{"compound": "monoclinic NaZnUN3", "space_group": "P2_1/m", "method": "r²SCAN", "mean electron mass [m_e]": 7.50}
{"compound": "triclinic C10H10FeN4O10", "space_group": "P-1", "method": "r2SCAN+rVV10", "mean electron mass [m_e]": 8.00}
{"compound": "triclinic C4H9N3O6", "space_group": "P1", "method": "r2SCAN+rVV10", "mean electron mass [m_e]": 17.00}
{"compound": "WO2F", "space_group": "Pc", "method": "r2SCAN+U", "mean electron mass [m_e]": 0.51}
{"compound": "monoclinic CaV3O5", "space_group": "P2_1/m", "method": "r2SCAN+U", "mean electron mass [m_e]": 2.60}
{"compound": "rhombohedral K4Pb3O8", "space_group": "R-3m", "method": "r²SCAN", "mean electron mass [m_e]": 0.41}
{"compound": "rhombohedral Fr2LiCr3F12", "space_group": "R-3m", "method": "r2SCAN+U", "mean electron mass [m_e]": 3.80}
{"compound": "monoclinic C6H6S5", "space_group": "P2_1/c", "method": "r2SCAN+rVV10", "mean electron mass [m_e]": 3.00}
{"compound": "β-MgMoO4", "space_group": "C2/m", "method": "r²SCAN", "mean electron mass [m_e]": 4.70}
{"compound": "rhombohedral silicon monophosphide", "space_group": "R-3m", "method": "r2SCAN+rVV10", "mean electron mass [m_e]": 0.41}
{"compound": "tetragonal FeAs2O4", "space_group": "P4_2/mbc", "method": "r2SCAN+U", "mean electron mass [m_e]": 1.00}
{"compound": "hexagonal W3MoS8", "space_group": "P-6m2", "method": "r2SCAN+rVV10", "mean electron mass [m_e]": 0.72}
{"compound": "rhombohedral K4SeS", "space_group": "R-3m", "method": "r2SCAN+rVV10", "mean electron mass [m_e]": 0.36}
{"compound": "Hg3SnO2F6", "space_group": "P-3m1", "method": "r2SCAN+rVV10", "mean electron mass [m_e]": 0.61}
{"compound": "Ba2CaOs3O12", "space_group": "C2", "method": "r²SCAN", "mean electron mass [m_e]": 8.50}
{"compound": "C9H18N4O2", "space_group": "P-1", "method": "r2SCAN+rVV10", "mean electron mass [m_e]": 4.50}
{"compound": "triclinic bismuth octaborate", "space_group": "P-1", "method": "r²SCAN", "mean electron mass [m_e]": 2.40}
{"compound": "triclinic C2H6N8O5", "space_group": "P-1", "method": "r2SCAN+rVV10", "mean electron mass [m_e]": 5.70}
{"compound": "monoclinic Rb2CdZn2O4", "space_group": "C2/m", "method": "r²SCAN", "mean electron mass [m_e]": 0.35}
{"compound": "BaZnOS", "space_group": "Cmcm", "method": "r²SCAN", "mean electron mass [m_e]": 0.44}
{"compound": "Tl2ZnVF6", "space_group": "Fm-3m", "method": "r2SCAN+U", "mean electron mass [m_e]": 0.46}
{"compound": "orthorhombic CaYAgSe2S", "space_group": "Cmcm", "method": "r²SCAN", "mean electron mass [m_e]": 0.76}
{"compound": "trigonal KAl(SeO4)2", "space_group": "P-3", "method": "r²SCAN", "mean electron mass [m_e]": 0.64}
{"compound": "rhombohedral AgNbBr6", "space_group": "R-3", "method": "r2SCAN+rVV10", "mean electron mass [m_e]": 1.40}